Simulation summary

rutile SnO2, point defect In_Sn, charge +1, spin 1, about C2v symmetry, nucleus: Sn with 6 O at 2.04 to 2.07 Å, 4.76 Å from the atom with the most spin, mean of 2 alike / DFT-HSE06 (remark: the isotropic part lacks core polarization) / principal ¹¹⁹Sn hyperfine value (smallest in size) 5.11 MHz / principal ¹¹⁹Sn hyperfine value (middle in size) 5.24 MHz / principal ¹¹⁹Sn hyperfine value (largest in size) 5.56 MHz